Calculated properties

Task: estimate the r2SCAN meta-GGA result for Cl5 La3 O4 Ti1 in Pnma.
Answer: electron density-of-states effective mass 4.9 mₑ, conduction-band effective DOS at 300 K 2.7e+20 cm^-3, energy offset of the second conduction band from the first 0.00 eV, effective mass (holes) 1.9 mₑ, valence-band density-of-states effective mass 1.8 mₑ and effective density of states for holes at T = 300 K 5.8e+19 cm^-3

Q: What does r2SCAN+U give for InUCl5 in C2/c?
A: The electron density-of-states effective mass is 21 mₑ, the conduction-band effective DOS at 300 K is 2.4e+21 cm^-3, the energy separation to the next conduction band of the same spin is 0.30 eV, the effective mass (holes) is 5.4 mₑ, the valence-band density-of-states effective mass is 5.3 mₑ and the effective density of states for holes at T = 300 K is 3.1e+20 cm^-3.